Computed values

Compound; System; Theory; Remark; Sc Bader charge [e]; Summed ligand Bader charge [e]; Δz of the Sc atom (positive outward) [Å]; Shortest Sc–surface bond length [Å]; Residual coordination number of the Sc atom to the surface
ScF3(100), fivefold site; top Sc atom (originally bonded to 5 F) carrying 1 CH3CN, surface area of 1.62 nm² per cell; r2SCAN+rVV10; includes a rearrangement of the surface; 2.28; 0.09; 0.06; 1.98; 5